HSE06 gives monoclinic LiYO2 (P21/c) an optical dielectric constant of 3.29, a n of 1.82, an optical anisotropy Δn of 0.025, a below-bandgap Fresnel reflectance of 0.084 and an electronic polarizability of 5.36 Å³ per formula unit.
r²SCAN gives Ca3La3(BO3)5 (P63mc) an optical dielectric constant of 3.42, an ionic dielectric constant of 10.2, a n of 1.85, an optical anisotropy Δn of 0.022, a below-bandgap Fresnel reflectance of 0.089 and an electronic polarizability of 32.6 Å³ per formula unit.
HSE06 predicts that B (Pnnm) has an optical dielectric constant of 10.1, a n of 3.19, an optical anisotropy Δn of 0.741, a below-bandgap Fresnel reflectance of 0.273 and an electronic polarizability of 1.25 Å³ per formula unit. Experimentally, B (beta-rhombohedral, R-3m) has an electronic permittivity of 8.4 (polycrystal, short-wavelength side of the 21 um absorption band). Experimentally, B (phase not stated) has a refractive index of 3.4.
r²SCAN+U and HSE06 predicts that SrCaNiWO6 (Pc) has an optical dielectric constant of 4.37, an ionic dielectric constant of 14.5, a n of 2.09, an optical anisotropy Δn of 0.012, a below-bandgap Fresnel reflectance of 0.124 and an electronic polarizability of 15.1 Å³ per formula unit.
HSE06 gives CH5FO4PSc (P212121, #19) an optical dielectric constant of 2.52, a n of 1.59, an optical anisotropy Δn of 0.011, a below-bandgap Fresnel reflectance of 0.052 and an electronic polarizability of 10.3 Å³ per formula unit.
HSE06 gives CaSc2ZrO6 (R3, #146) an optical dielectric constant of 3.89, a n of 1.97, an optical anisotropy Δn of 0.059, a below-bandgap Fresnel reflectance of 0.107 and an electronic polarizability of 14.6 Å³ per formula unit.
r²SCAN predicts that YSc(BO3)2 (R-3, #148) has an optical dielectric constant of 3.39, an ionic dielectric constant of 9.40, a n of 1.84, an optical anisotropy Δn of 0.086, a below-bandgap Fresnel reflectance of 0.088 and an electronic polarizability of 11.6 Å³ per formula unit.
r²SCAN gives alpha-quartz-type gallium arsenate an optical dielectric constant of 2.91, an ionic dielectric constant of 3.08, a n of 1.71, an optical anisotropy Δn of 0.028, a below-bandgap Fresnel reflectance of 0.068 and an electronic polarizability of 7.68 Å³ per formula unit.